| compound | space group | system | functional | remark | result |
|---|---|---|---|---|---|
| Zn2CdMgS4(001) | I-42m, tetragonal | a half-occupied layer of Zn termination above 2 S, from the bulk band edges | DFT-HSE06 | - | electron affinity χ 3.4 eV |
| In3PtPd2Zr3(11-20) | P-62m, hexagonal | a half-occupied layer of In termination above In | DFT-r2SCAN | - | WF 4.2 eV |
| Cu2B2SeS3(11-1) | C2, monoclinic | S termination above B, from the bulk band edges | DFT-HSE06 | - | valence band maximum below the vacuum level 5.8 eV |
| WTiCrO6(110) | P42nm, tetragonal | O (out of 3 O) termination above 2 O (out of 3 O) and Cr2Ti2W2O6 | r²SCAN+U | - | energy of occupied surface states above the valence band maximum 0.50 eV; directionally averaged tensile surface stress 1.3 N/m |
| cubic BAs | F-43m | Si on As's site next to a vacancy of As | DFT-HSE06 | Si_As–v_As(-2) can rearrange into a lower defect; v_As(-1) can rearrange into a lower defect | binding energy of the complex for Fermi energy at the conduction band edge (energy released on pairing) -0.41 eV |
| Mg2Sn2As3P | C2 | interstitial H, in the growth that favours it most | r²SCAN+rVV10 with HSE06 band edges | - | E_f(q = +1, EF = E_VBM) 0.60 eV; E_f(q = -1, EF = E_VBM) 2.87 eV |
| Mn3Na2Cl8(10-11) | R-3m, rhombohedral | a half-occupied layer of Cl termination above Na, from the bulk band edges | r²SCAN+U | - | valence band maximum below the vacuum level 7.3 eV |
| La2SrO4 | Fd-3m, cubic | fluorine incorporated on the oxygen sublattice, growth conditions most conducive to defect formation | r²SCAN with HSE06 band edges | further charges may be stable | E_f(q = +1, EF = E_VBM) -3.82 eV; E_f(q = -1, EF = E_VBM) 5.92 eV |
| Bi4Pt3Te2 | P31m, trigonal | - | r²SCAN+rVV10 | - | relaxation strain of the exfoliated layer 0.6 %; repeat distance per layer in the bulk 5.46 Å; min. interlayer contact length 3.46 Å |
| CdMgTe2 | P-4m2, tetragonal | aluminum incorporated on the magnesium sublattice, growth conditions most conducive to defect formation | r²SCAN+rVV10 with HSE06 band edges | - | E_f(q = +1, EF = E_VBM) -1.20 eV; E_f(q = 0, EF = E_VBM) 1.14 eV; E_f(q = -1, EF = E_VBM) 3.70 eV |
| WSnCu6S8 | F-43m, cubic | neutral tungsten vacancy, in the tungsten-rich limit | DFT-r2SCAN | - | formation energy before relaxation 5.18 eV; net magnetic moment change Δμ 0.0 μB |
| Hg3MgSe4(001) | I-42m, tetragonal | a half-occupied layer of Hg termination above 2 Se, from the bulk band edges | DFT-HSE06 | - | valence band maximum below the vacuum level 5.9 eV |